Formula	Symmetry	System	Functional	Remark	top zone-centre optical mode [cm⁻¹]
IrNTe	P2_1/c	-	DFT-PBEsol	without LO-TO splitting	575
Au3Cu4Si	P4/mmm	-	PET-OMat-S (machine-learned potential)	without LO-TO splitting	249
NbMoPtNi	Pmmm	-	MACE-MPA-0 (machine-learned potential)	without LO-TO splitting	209
marcasite-type FeSe2	Pnnm	-	MACE-MPA-0 (machine-learned potential)	without LO-TO splitting	239
RaNiCl6	R-3m	-	PET-MAD-S 1.6 (machine-learned potential)	without LO-TO splitting	317
Si3CoPt4	C2/m	-	PET-OMat-S (machine-learned potential)	without LO-TO splitting	449
Cd2Pb	Fm-3m	in the unit cell of Mg2Pb	DFT-PBEsol	without LO-TO splitting	107
Cd3SnSe3Te	Amm2	-	DFT-PBEsol	without LO-TO splitting	149
CuFeSb	P4/nmm	-	PET-OMat-S (machine-learned potential)	without LO-TO splitting	237
C14H10N2	P21/c	-	HSE06+D3(BJ)	without LO-TO splitting	3620
HfFe4Pd	F-43m	-	DFT-HSE06	without LO-TO splitting	376
Ba2PtPdGe4	Amm2	-	MACE-MPA-0 (machine-learned potential)	without LO-TO splitting	172
Ca2Ge4Se3S3	P2/m	-	DFT-r2SCAN	without LO-TO splitting	256
TiZnCd2	P4/mmm	-	DFT-HSE06	without LO-TO splitting	227
Co2Pt2Rh3	R3m	-	MACE-MPA-0 (machine-learned potential)	without LO-TO splitting	239
K4Cu2PSb	Amm2	-	DFT-r2SCAN	without LO-TO splitting	362